DFT results

Crystal & Functional & Remark & Migration barrier of the interstitial O [eV] \\
\hline
O diffusion in bulk Rh & RPBE+D4 & the same calculation in r2SCAN missed its lab check & 1.44 \\